{"formula": "CoPdPt3Ni4", "sg": "Fmm2", "xc": "PBEsol+DMFT", "max. long-lived d moment (PM state) [μB]": 1.512, "largest instantaneous d-shell moment m_inst [μB]": 1.868, "quasiparticle mass renormalization": 2.482}
{"formula": "IrPt2Al3", "sg": "Fmmm", "case": "Ge at the Al position (Ge_Al) (next to 4 Al, 2 Ir and 6 Pt), on 1 of 12 sublattice sites", "xc": "OFR2", "remark": "doubtful: it includes the strain energy of another functional's geometry", "substitutional energy [eV]": 2.05}
{"formula": "Sr6MgAg", "case": "thin film exposing the (100) face, ~9 Å thick ({110} of the parent tetragonal lattice), outermost Mg replaced by In", "xc": "r2SCAN meta-GGA", "calculated electronic band gap [eV]": 0.00}
{"formula": "BaTiNiP2", "sg": "I-4m2", "case": "neutral Ni antisite on the Ti site (Ni_Ti), supercell of 25 atoms", "xc": "OFR2", "remark": "doubtful: the moment doesn't fit the electron count, so bands are partly filled on this k-mesh", "calculated energy gap between occupied and unoccupied states [eV]": 0.000}
{"formula": "MgPtPdAg", "sg": "Pmmm", "case": "neutral vacant Ag site (Va_Ag), 32-atom supercell, referenced to the pure elements", "xc": "PET-OMat-S (machine-learned potential)", "E_f [eV]": 1.28}
{"formula": "Pb2SnSSe2", "sg": "P-3m1", "case": "(11-20)-oriented surface, thickness t = 8.5 Å", "xc": "SG4", "conduction band minimum below the vacuum level [eV]": 3.34}
{"formula": "Zr2AgAl", "sg": "I4/mmm", "xc": "mBEEF", "remark": "doubtful: it includes the strain energy of another functional's geometry", "E_f [eV per atom]": -0.30}
{"formula": "Zn7Al", "sg": "P-6m2", "xc": "mBEEF", "near-Fermi-level density of states (DOS, window half-width ≈ 0.4 eV) [states/eV per atom]": 0.205}
{"formula": "orthorhombic MgSnN2", "case": "(100)-oriented surface, thickness t = 11.8 Å", "xc": "DFT-LDA", "valence band maximum below the vacuum level [eV]": 4.75}
{"formula": "B4PAs2Sb", "sg": "Pmm2", "case": "Si at the P position (Si_P), on 1 of 8 sublattice sites", "xc": "GFN1-xTB (tight binding)", "calculated largest spacing between adjacent energy levels near the Fermi level [eV]": 1.094, "calculated energy gap between occupied and unoccupied states [eV]": 0.000}
{"formula": "HfPtAl", "sg": "P-62m", "case": "(10-10)-oriented surface, thickness t = 18.4 Å", "xc": "DFT (PBEsol)", "surface energy [J/m^2]": 2.31}
{"formula": "CuBS2", "sg": "I-42d", "case": "Hg at the B position (Hg_B), on 1 of 10 sublattice sites", "xc": "TM", "remark": "doubtful: it includes the strain energy of another functional's geometry", "substitutional energy [eV]": 2.16}
{"formula": "Hf5TaRu6", "sg": "Immm", "case": "(001)-oriented surface, thickness t = 13.6 Å", "xc": "r2SCAN meta-GGA", "work function Φ [eV]": 4.36}
{"formula": "Ti2TaFe", "sg": "I4/mmm", "xc": "r2SCAN meta-GGA", "near-Fermi-level density of states (DOS, window half-width ≈ 0.4 eV) [states/eV per atom]": 1.016, "spin polarisation near the Fermi level [%]": -2.30, "highest spin moment of any atom [μB]": 1.399}
{"formula": "LaZrNi8B2", "sg": "P6/mmm", "case": "neutral Zr antisite on the Ni site (Zr_Ni) (6-fold site), supercell of 36 atoms", "xc": "vdW-DF", "near-Fermi-level density of states (DOS, window half-width ≈ 0.4 eV) [states/eV per atom]": 0.583}
{"formula": "RuIrCu2Al8", "sg": "P422", "case": "Zn at the Cu position (Zn_Cu) (next to 8 Al and 2 Ru), on 1 of 8 sublattice sites", "xc": "MS1", "remark": "doubtful: it includes the strain energy of another functional's geometry", "substitutional energy [eV]": 0.45}
{"formula": "Co4PdNi", "sg": "Amm2", "case": "(010)-oriented surface, thickness t = 6.4 Å", "xc": "HSE06 hybrid DFT", "remark": "doubtful: the run may have ended in a false, metastable or unconverged electronic or spin state", "total magnetic moment per atom [Bohr magnetons per atom]": 1.56}
{"formula": "Ta4SiSe8", "sg": "F-43m", "xc": "PET-MAD-S 1.6 (machine-learned potential)", "lowest Γ-point phonon frequency excluding acoustic modes (imaginary reported as negative) [cm-1]": 60.05}
{"formula": "MnCo2", "sg": "Cmcm", "case": "(010)-oriented surface, thickness t = 19.0 Å", "xc": "r2SCAN meta-GGA", "calculated electronic band gap [eV]": 0.00}
{"formula": "Cd4HgS4Te", "sg": "Cm", "case": "(010)-oriented surface, thickness t = 6.3 Å", "xc": "HISS", "remark": "doubtful: it includes the strain energy of another functional's geometry", "surface energy [J/m^2]": 0.38}
{"formula": "Pt3Ag5", "sg": "P4/mmm", "case": "(110)-oriented surface, thickness t = 9.9 Å", "xc": "DFT (PBEsol)", "near-Fermi-level density of states (DOS, window half-width ≈ 0.2 eV) [states/eV per atom]": 0.694}
{"formula": "PbSi3C2Ge2", "sg": "Fmm2", "xc": "HSE06 hybrid DFT", "calculated electronic band gap [eV]": 0.00}
{"formula": "Ti6RhNi5", "sg": "C2/m", "xc": "BEEF-vdW", "near-Fermi-level density of states (DOS, window half-width ≈ 0.4 eV) [states/eV per atom]": 1.168}
{"formula": "Cu2HgSiS2TeSe", "sg": "P1", "xc": "r2SCAN meta-GGA", "average volume per atom [Å3/atom]": 22.1}
{"formula": "Ca2MgPt7P3", "sg": "I-4m2", "case": "neutral Pt vacancy (site 2 of 4), 26-atom cell", "xc": "r²SCAN+rVV10", "near-Fermi-level density of states (DOS, window half-width ≈ 0.4 eV) [states/eV per atom]": 0.324}
{"formula": "Ni4Au2Cu2Ag", "sg": "Cm", "xc": "PBEsol+DMFT", "calculated electronic band gap [eV]": 0.00}
{"formula": "Ba3Cr2S6", "sg": "R-3c", "case": "As at the S position (As_S), on 1 of 24 sublattice sites", "xc": "HSE06 hybrid DFT", "remark": "not the ground state", "calculated largest spacing between adjacent energy levels near the Fermi level [eV]": 1.296, "calculated energy gap between occupied and unoccupied states [eV]": 1.296, "total magnetization of the cell [μB]": 23, "highest spin moment of any atom [μB]": 3.162}
{"formula": "Fe8Co6MnNi", "sg": "Fmmm", "xc": "r2SCAN meta-GGA", "near-Fermi-level density of states (DOS, window half-width ≈ 0.4 eV) [states/eV per atom]": 0.530, "spin polarisation near the Fermi level [%]": -45.63, "highest spin moment of any atom [μB]": 3.034, "alloy formation enthalpy from the Pmmm parent compounds Fe4Co3Ni and Fe4Co3Mn [meV per atom]": -12.84}
{"formula": "Nb2Co3Sn", "case": "(10-10) film, about 9 Å thick (on the ordered crystal's own axes), with Rh for the outermost Co", "xc": "DFT (PBEsol)", "work function Φ [eV]": 4.45}
{"formula": "RuIr5", "sg": "P4/mmm", "case": "(110)-oriented surface, thickness t = 5.7 Å", "xc": "HSE06 hybrid DFT", "remark": "doubtful", "near-Fermi-level density of states (DOS, window half-width ≈ 0.2 eV) [states/eV per atom]": 0.882}
{"formula": "Sn2Si5CGe6", "sg": "P1", "case": "neutral vacant Sn site (Va_Sn), 42-atom supercell, referenced to the pure elements", "xc": "r2SCAN meta-GGA", "remark": "doubtful", "E_f [eV]": 3.07}
{"formula": "RbLiPbCl6", "sg": "P312", "case": "(11-20) surface, 9.9 Å film", "xc": "r2SCAN meta-GGA", "conduction band minimum below the vacuum level [eV]": 6.30}